DFT results

a-InGaZnO4, In atom (bonded to 6 O; 3.86 Å from the defect) at an O vacancy holding two H (charge 0; as two H on metals; the missing O was bonded to 2 Ga and 1 Zn; nearest metals Ga at 1.7 Å, Ga at 1.9 Å, Zn at 2.0 Å, Zn at 3.8 Å and In at 3.9 Å); r2SCAN (remark: such values missed their lab check, which had only other elements; a learned potential made the glass; the sign means little, as η is near 1); C_Q(¹¹⁵In): -217 MHz; asymmetry parameter of the nuclear quadrupole interaction: 0.93